According to r2SCAN, ScPdAg [Cmcm] (on the lattice of ScPdZn) has an electron-phonon coupling constant λ of 0.342 and a 300 K electron mean free path of 7.542 nm.
According to MS1, LuAlTa<sub>2</sub>O<sub>8</sub> [Cmmm] has a formation energy from the elements of -3.08 eV/atom.
At the r2SCAN+D4 level, BaLaS2F [P4/nmm] (+0.5% biaxial strain in the (100) plane) shows a V/N of 26.1 A^3/atom.
According to PBEsol, Al2Ga2SiO8 [C2/m] has a V/N of 9.9 A^3/atom.